| Crystal | Symmetry | Case | Functional | Remark | Result |
|---|---|---|---|---|---|
| 4H-SiC | P6_3mc | Si-site Al next to a C interstitial, 4H polytype, charge -1, Cs symmetry, local vibrational mode: the highest of 2, mainly a stretch of C-C | r2SCAN | - | squared amplitude of the mode's normalized mass-weighted eigenvector on one C atom 1.35 Å from the defect's C 0.49; proportion of the vibrational mode's kinetic energy localised on the carbon of the defect 0.49; polar angle θ of the displacement relative to c (defect C) 82 deg |
| quartz (SiO2) | P3_221 | Si-site C next to O-site N, charge 0, C1 symmetry, local vibrational mode: the 2nd highest of 4, mainly a stretch of O-C, in a phonon gap | r2SCAN | - | proportion of the vibrational mode's kinetic energy localised on the carbon of the defect 0.33; highest single-atom kinetic energy fraction of the mode among 3 O neighbors at 1.40 Å from the defect C atom 0.32; mode kinetic energy fraction on O at 1.40 Å from the defect C atom (2nd highest value among 3 such neighbors) 0.09; fraction of the mode's kinetic energy on an O atom 1.40 Å from the defect's C (3rd largest fraction among 3 such atoms) 0.03; polar angle θ of the displacement relative to c (defect C) 68 deg |
| β-Si3N4 | - | Si-site C next to Si-site Ti, charge 0, Cs symmetry, local vibrational mode: the highest of 2, in a phonon gap | r2SCAN | may lie within the host's longitudinal optical band | modal KE fraction (N neighbour, 1.47 Å from defect C) 0.23; proportion of the vibrational mode's kinetic energy localised on the carbon of the defect 0.18; modal KE fraction (N neighbour, 1.52 Å from defect C) 0.09; modal KE fraction (N neighbour, 1.55 Å from defect C) 0.07; modal KE fraction (N neighbour, 1.56 Å from defect C) 0.05; squared amplitude of the normalized mass-weighted eigenvector on a Ti atom close to the defect 0.04 |
| monoclinic HfO2 | - | O-site C next to Hf-site Mg, charge +1, at a 3-fold site of O, C1 symmetry, local vibrational mode: the only one | r2SCAN | - | proportion of the vibrational mode's kinetic energy localised on the carbon of the defect 0.63; modal KE fraction (O neighbour, 1.42 Å from defect C) 0.23; modal KE fraction (O neighbour, 1.44 Å from defect C) 0.13 |
| 2H-MoS2 | P6_3/mmc | S-site N next to a H interstitial defect, 2H polytype, at the measured lattice, charge 0, C3v symmetry, local vibrational mode: the highest of 5, mainly a stretch of N-H | r2SCAN | - | proportion of the vibrational mode's kinetic energy localised on the hydrogen of the defect 0.93; proportion of the vibrational mode's kinetic energy localised on the nitrogen of the defect 0.07; polar angle θ of the displacement relative to c (defect H) 0 deg |
| cubic Y2O3 | Ia-3 | Si on Y's site, charge -1, C1 symmetry, local vibrational mode: the 3rd highest of 3 | r2SCAN | - | modal KE fraction (O neighbour, 1.71 Å from defect Si) 0.40; KE(O)/KE(mode) for O at 1.70 Å from defect Si (higher ratio of 2 such atoms) 0.23; proportion of the vibrational mode's kinetic energy localised on the silicon of the defect 0.21; fraction of the mode's kinetic energy on an O atom 1.70 Å from the defect's Si (smaller fraction of 2 such atoms) 0.07; angle between ⟨110⟩ and the displacement of the defect Si atom 22 deg |
| α-Al2O3 | R-3c | C on Al's site next to C on Al's site, charge +2, Ci symmetry, local vibrational mode: the highest of 6, shared by the defect's C and C | r2SCAN | - | modal KE fraction on the other defect C 0.36; mode kinetic energy fraction on one of the two defect C atoms 0.35; KE(O)/KE(mode) for O at 1.27 Å from defect C (higher ratio of 2 such atoms) 0.12; fraction of the mode's kinetic energy on an O atom 1.27 Å from the defect's C (smaller fraction of 2 such atoms) 0.11; angle between the c axis and the displacement of the other of the two C atoms in the defect 85 deg |
| Si | - | B on a lattice site next to a H interstitial defect, charge 0, C3v symmetry, local vibrational mode: the 2nd highest of 3, 2-fold degenerate | r2SCAN | - | proportion of the vibrational mode's kinetic energy localised on the boron of the defect 0.79; squared amplitude of the normalized mass-weighted eigenvector on a Si atom 2.07 Å from the defect B, largest of 3 such values 0.07; kinetic energy fraction of the mode localized on the 2nd largest contributor of the 3 Si neighbors at 2.07 Å from the defect B 0.07; kinetic energy fraction of the mode localised on the 3rd largest contributor of the 3 Si neighbours at 2.07 Å from the defect B 0.07 |
| GaN | - | Ga-site B, charge 0, C3v symmetry, local vibrational mode: the highest of 4, 2-fold degenerate | r2SCAN | may lie within the host's longitudinal optical band | proportion of the vibrational mode's kinetic energy localised on the boron of the defect 0.36; modal KE fraction (N neighbour, 1.67 Å from defect B) 0.11; modal KE fraction (N neighbour, 1.68 Å from defect B) 0.10; KE(N)/KE(mode) for N at 1.66 Å from defect B (higher ratio of 2 such atoms) 0.07; fraction of the mode's kinetic energy on an N atom 1.66 Å from the defect's B (smaller fraction of 2 such atoms) 0.07 |
| GaP | - | Ga-site Cd next to a H interstitial defect, charge 0, C3v symmetry, local vibrational mode: the 4th highest of 4, mostly of atoms other than the defect's H, in a phonon gap | r2SCAN | - | fraction of the mode's kinetic energy on a P atom 1.40 Å from the defect's H atom 0.66; fraction of the mode's kinetic energy on a nearby Ga atom (largest contribution among 3 such atoms) 0.08; normalized kinetic energy distribution (KED) weight of the Ga atom contributing 2nd most to the mode out of 3 nearby 0.06; fractional contribution of a nearby gallium atom to the kinetic energy of the mode (3rd highest of 3 such contributions) 0.05 |
| HfZrO4 | Pc | C on O's site next to Si on Hf's site, polar orthorhombic phase, Hf and Zr in alternate (001) planes, charge +4, at a 4-fold site of O, C1 symmetry, local vibrational mode: the 4th highest of 5 | r2SCAN | - | modal KE fraction (O neighbour, 1.75 Å from defect Si) 0.02 |
| cubic In2O3 | - | O-site C next to O-site C, charge +4, C1 symmetry, local vibrational mode: the 6th highest of 6 found about its light atoms | r2SCAN | further local modes may be missing | KE(O)/KE(mode) for O at 1.34 Å from defect C (higher ratio of 2 such atoms) 0.37; fraction of the mode's kinetic energy on an O atom 1.34 Å from the defect's C (smaller fraction of 2 such atoms) 0.34; proportion of the vibrational mode's kinetic energy localised on the defect carbon lying closest to carbon 0.18; fractional contribution to the mode kinetic energy from the defect's carbon closest to oxygen 0.08 |
| InGaZnO4 | P2/m | Ga-site Si, Ga and Zn ordered in rows, charge +1, Cs symmetry, local vibrational mode: the 3rd highest of 4, mainly a stretch of O-Si | r2SCAN | - | modal KE fraction (O neighbour, 1.68 Å from defect Si) 0.64; proportion of the vibrational mode's kinetic energy localised on the silicon of the defect 0.10; KE(O)/KE(mode) for O at 1.66 Å from defect Si (higher ratio of 2 such atoms) 0.09; fraction of the mode's kinetic energy on an O atom 1.66 Å from the defect's Si (smaller fraction of 2 such atoms) 0.09; modal KE fraction (O neighbour, 1.64 Å from defect Si) 0.05 |
| diamond (C) | - | H interstitial defect, charge +1, C1 but nearly C2 symmetry, local vibrational mode: the highest of 2, an asymmetric C-H-C stretch | r2SCAN | - | proportion of the vibrational mode's kinetic energy localised on the hydrogen of the defect 0.97; angle between ⟨111⟩ and the displacement of the defect H atom 1 deg |
| AlN | - | Al vacancy next to a H interstitial defect, charge -2, Cs symmetry, local vibrational mode: the 2nd highest of 3, a bend or wag of H across its bond to N | r2SCAN | - | proportion of the vibrational mode's kinetic energy localised on the hydrogen of the defect 0.84; modal KE fraction (N neighbour, 1.03 Å from defect H) 0.10; polar angle θ of the displacement relative to c (defect H) 19 deg |
| monoclinic ZrO2 | P2_1/c | O-site Cl next to a H interstitial defect, charge +2, at a 3-fold site of O, C1 symmetry, local vibrational mode: the 2nd highest of 2, a bend or wag of H across its bond to O | r2SCAN | - | proportion of the vibrational mode's kinetic energy localised on the hydrogen of the defect 0.86; modal KE fraction (O neighbour, 0.97 Å from defect H) 0.07 |